Calculated properties

lanthanum rhodium germanide (LaRhGe₃) [I4mm], substitutional Sn on the Ge site (Sn_Ge) (4-fold site), 1 out of 15 by r2SCAN meta-GGA → density of states within about 0.4 eV of the Fermi energy 0.303 states/eV per atom
aluminum indium gallium oxide (AlIn₂GaO₆) [R3] by DFT (PBE) → m_e* 0.20 m0